DFT results

- (11-20)-oriented ordered Cd<sub>0.6</sub>Zn<sub>0.4</sub>Se<sub>0.4</sub>Te<sub>0.6</sub> surface (#160), t<sub>film</sub> = 4.4 Å: r2SCAN meta-GGA surface energy 0.25 J/m²
- (11-20)-oriented Pd<sub>5</sub>Ir surface (#187), t<sub>film</sub> = 4.1 Å: r2SCAN+SOC (remark: doubtful: it includes the strain energy of another functional's geometry) surface energy 1.91 J/m²
- (010)-oriented Ga<sub>3</sub>NP<sub>2</sub> surface (#44), t<sub>film</sub> = 5.5 Å: HSEsol (remark: doubtful: it includes the strain energy of another functional's geometry) surface energy 1.13 J/m²
- (001)-oriented CuAg surface (#65), t<sub>film</sub> = 12.4 Å: DFT (PBEsol) surface energy 1.44 J/m²
- (11-20)-oriented ordered Cr<sub>2</sub>In<sub>0.5</sub>Al<sub>0.5</sub>C surface (#187), t<sub>film</sub> = 5.7 Å: HSE06 hybrid DFT (remark: doubtful: it includes the strain energy of another functional's geometry) surface energy 0.84 J/m²
- (100)-oriented ordered Cd<sub>0.5</sub>Zn<sub>0.5</sub>S surface (#31), t<sub>film</sub> = 3.9 Å: r2SCAN meta-GGA surface energy 0.37 J/m²
- CdF<sub>2</sub> (cadmium(II) fluoride) (#136), (110) surface plane, t<sub>film</sub> = 14.5 Å: r2SCAN+SOC surface energy 0.51 J/m²
- (10-10)-oriented PtV<sub>3</sub>Zr<sub>2</sub> surface (#194), t<sub>film</sub> = 13.2 Å: r2SCAN+SOC (remark: doubtful: it includes the strain energy of another functional's geometry) surface energy 2.45 J/m²
- CaPtAl2 (R3m), (11-20) surface, 4.3 Å film: DFT (PBEsol) surface energy 1.19 J/m²
- NiZnAs (P4/nmm), (001) surface, 22.1 Å film: OFR2 (remark: doubtful: it includes the strain energy of another functional's geometry) surface energy 1.01 J/m²
- (100)-oriented ordered AlAs<sub>0.2</sub>Sb<sub>0.8</sub> surface (#44), t<sub>film</sub> = 4.3 Å: r2SCAN meta-GGA surface energy 0.55 J/m²
- (111)-oriented L12 Cu<sub>3</sub>Ag surface, t<sub>film</sub> = 8.6 Å: rev-vdW-DF2 (remark: doubtful: it includes the strain energy of another functional's geometry) surface energy 1.33 J/m²
- (100)-oriented MoTa<sub>7</sub> surface (#139), t<sub>film</sub> = 9.2 Å: r2SCAN meta-GGA surface energy 2.59 J/m²
- AuAl8 (I4/mmm), (001) surface, 8.0 Å film: DFT-LDA (remark: doubtful: it includes the strain energy of another functional's geometry) surface energy 1.12 J/m²
- (110)-oriented CuRh<sub>4</sub>Zr<sub>5</sub> surface (#123), t<sub>film</sub> = 9.3 Å: DFT (PBEsol) surface energy 1.67 J/m²
- (11-20)-oriented NbTa<sub>2</sub>SiC<sub>4</sub> surface (#156), t<sub>film</sub> = 6.6 Å: PET-MAD-S 1.6 (machine-learned potential) surface energy 2.20 J/m²